Q: What does DFT-PBEsol give for BaCoO$_6$SrU (No. 216) (remark: doubtful: the cell and its end members may not have kept one structure)?
A: The mixing enthalpy with respect to Fm-3m Ba$_2$UCoO$_6$ and Fm-3m Sr$_2$UCoO$_6$ is 3.581 meV per atom.